{"formula": "Sn on an Al site at the Σ5 (310)[001] symmetric tilt grain boundary of θ-phase CuAl₂", "case": "0.91 nm² per solute atom", "xc": "DFT-r2SCAN", "remark": "not checked against measurements", "lowest segregation energy, referenced to a substitutional site in bulk CuAl₂ (negative values favour segregation) [eV]": -0.27}